Computed values

Formula	Space group	Case	Method	Remark	Result
cyclo[C(CH3)(Si)CHCHCHCH] adsorbed on Si-terminated ZrSi2(021) (axes c < a < b)	-	-	RPBE//rev-vdW-DF2	the same calculation in rev-vdW-DF2 missed its lab check	E_form (ref. CH4(g), SiH4(g), H2(g)) 6.98 eV
the transition state of the gas-phase protolysis Ti(N(CH3)2)2Cl2 + CH3OH → Ti(N(CH3)2)(CH3O)Cl2 + HN(CH3)2	-	singlet path	ωB97X-D3(BJ)	-	Ti···N separation in the bond undergoing cleavage 2.04 Å; Ti-N Mayer bond order (breaking bond) 0.77; H···O separation in the bond undergoing cleavage 1.12 Å; H-O Mayer bond order (breaking bond) 0.61; length of the forming Ti–O bond 2.13 Å; Mayer bond order of the forming Ti-O bond 0.51
bare Rh(111)	-	ordered monolayer of the phosphonic acid C4H11O3P (R-PO(OH)2 → RPO3H* + ½ H2, R = butyl)	optB88-vdW on rev-vdW-DF2 geometries	this kind of calculation missed its lab check	coverage Γ of lowest E per molecule (tested at 3.22, 4.02 and 4.6) 3.22 molecules/nm²
RhSi	#62	Ir replacing Si (Ir_Si), element-rich limits at μi = μi(pure element) or where a vacancy formation energy reaches zero, other compounds neglected	optB86b-vdW on r²SCAN geometries	not checked against measurements; may not be converged with the cell's size	dissolution energy of Ir from bulk Ir (Rh-rich) 2.01 eV; dissolution energy of Ir from bulk Ir (Si-rich) 3.58 eV
bixbyite In2O3	Ia-3	Mg on In's site next to Si on In's site, charge +1, spin 1/2, on the In site with 6 O at a mean 2.18 Å and the In site with 6 O at a mean 2.19 Å, about C1 symmetry, nucleus: O with 4 In at 2.13 to 2.23 Å, 2.67 Å from the atom with the most spin	hybrid DFT (HSE06)	a lower, rearranged state exists	Np↑ − Np↓ in the atom's PAW sphere 0.035 electrons
the reaction HCOOH* → HCO* + OH* on Ru(10-15) precovered with 8.9 O per nm²	-	1.35 nm² cell	rev-vdW-DF2	this method missed its lab check on clean surfaces' barriers; the layer rearranges into a higher form than its reference, and a lower one may exist; the barrier may be too high, as the path starts above the reactants' lowest state; the search may have missed a lower arrangement of the layer	Ea,rev (from separately adsorbed products) 1.00 eV
the aqueous oxidation of the Ga-As bond of Ga(OH)2(H2O)-AsH2 (a cluster model of GaAs) by Br2	-	3 further explicit waters, etchant at 1 mol/L, multistep oxidation	PBE0-D3(BJ)/SMD//B3LYP-D4	this method missed its lab check; the change with temperature is unreliable; rough, as its top isn't a saddle; the metal has fewer neighbors than in many solids, so may react far more easily than its film; the metal may hold too few waters; ωB97M-V's barriers on metals are below measured ones	log10 of the reaction rate per bond in 1/s from the Eyring equation at 80 °C with 1 M etchant 9.4
AlNb3	#223	isolated 0.46 nm thick (100) slab, 3 atomic planes, Al/Nb termination top and bottom	DFT (r2SCAN)	magnetic here, unlike the bulk, perhaps spuriously; functionals differ widely on its moments	DOS at EF 0.732 states/(eV atom)
β-phase Si3N4(10-10) with 4.5 NH2 and 4.5 NH per nm² and 0.8 HCl per nm² adsorbed on it	-	cell area 1.32 nm²	r²SCAN+rVV10	-	mean Bader charge (added Cl held by hydrogen bonds alone) -0.81 e
aqueous cleavage of the Si-O bond of Si(CH3)3-OH (a cluster model of a low-k organosilicate) by OH⁻	-	1 M etchant, 3 more waters treated explicitly, associative channel	r²SCAN-D4/SMD//B3LYP-D4	this method missed its lab check	activation free energy at 25 °C (largest rise from the reactants or any earlier minimum) 75.8 kJ mol⁻¹; log10 of the reaction rate per bond in 1/s from the Eyring equation at 25 °C with 1 M etchant -0.5
N_O defect near the interface between amorphous HfO2 and the amorphous InGaZn4O7 beneath it	-	1.9 Å into the amorphous InGaZn4O7 from interface 2, at a site bonded to 1 Ga + 1 In + 2 Zn, Fermi level at the VBM of amorphous InGaZn4O7, against N2 molecules and O2 molecules	hybrid DFT (HSE06)	one site in one model; a nearby site is lower; a lower state of another sort isn't counted; includes a wider rearrangement of the stack; not converged with the cell's size; not checked against measurements	formation energy (q = +5) -5.28 eV; formation energy (q = +4) -3.13 eV
aqueous Ga–As oxidation reaction between H2O2 and the Ga(OH)2(H2O)–AsH2 molecular cluster model of GaAs	-	reactants plus 3 explicit H2O, etchant conc. 1 M, multistep oxidative route	PBE0-D3(BJ)/SMD//B3LYP-D4	this method missed its lab check; B3LYP-D4 and ωB97M-V disagree, so the saddle may be misplaced; the metal has fewer neighbors than in many solids, so may react far more easily than its film; the metal may hold too few waters; ωB97M-V's barriers on metals are below measured ones	log10 of the reaction rate per bond in 1/s from the Eyring equation at 25 °C with 1 M etchant -5.2
a-SiO2 with 4.1 F atoms/nm²	-	etch step (*O)3SiF + CHF3(g) → (*O)2SiF2 + *OCHF2 (CHF3 breaking the Si-O back bond), site: Si, initial bonds: F 1.56 Å, O 1.61 Å, O 1.62 Å, O 1.64 Å, bond broken: 1.64 Å, cell area: 1.45 nm²	HSE06-D3(BJ)//r²SCAN+rVV10 with a ωB97M-V cluster correction	not checked against measurements; one patch of a glass that a learned potential made; one site of one small amorphous model; the surface is metastable, as it has a lower form	ΔE_ads prior to reaction (< 0 when bound) -0.32 eV; energy change on forming the product from the separated reactants -1.28 eV
reaction Pt(MeCp)(CH3)3(g) + CH3CH2OH(g) → Pt(s) + cyclo[C(CH2)CHCHCHCH](g) + CH3CHO(g) + 3 CH4(g)	-	-	r²SCAN+rVV10//rev-vdW-DF2	this method missed its lab check, putting depositions too far uphill	ΔEel for the reaction -0.93 eV; ΔG at 200 °C with each gas at 1 bar -3.05 eV; ΔG at 300 °C with each gas at 1 bar -3.44 eV; ΔG at 400 °C with each gas at 1 bar -3.82 eV
α-AlF3(01-12) plus one AlF3 unit	-	ligand transfer F* + Si(CH3)3(NMe2) → NMe2* + SiF(CH3)3, which hands NMe2 to the added Al atom (originally bonded to 5 F), cell area 1.92 nm²	RPBE//r²SCAN+rVV10	not checked against measurements	ΔE_ads before reaction (negative if bound) -0.50 eV; reaction energy before product desorption, relative to the separated reactants 0.21 eV; E_rxn for the most stable form of the surface found, isolated reactants to isolated products -0.27 eV
amorphous indium gallium zinc oxide with an atomic ratio of In:Ga:Zn = 3:2:1	-	H atom (neighbours Zn at 1.74 Å (which has 4 O), Zn at 1.80 Å (4 O); nearest O at 2.55 and 2.60 Å) at an O vacancy with one H 2.8 Å away (charge 0; as H on metal; the missing O was bonded to 1 In, 1 Ga and 2 Zn; the metals nearest to the vacant site are Ga at 2.0 Å, In at 2.0 Å, Zn at 2.2 Å, Zn at 2.5 Å and In at 3.6 Å)	DFT (r2SCAN)	not checked against measurements; a learned potential made the glass; it may ionize in a larger cell; this form is never the stable one in HSE06	¹H isotropic hyperfine coupling constant 110 MHz; A_min(¹H) (hyperfine principal value of smallest magnitude) 108 MHz; intermediate-magnitude principal value of the ¹H hyperfine tensor 108 MHz; ¹H hyperfine coupling tensor principal component (largest in magnitude) 113 MHz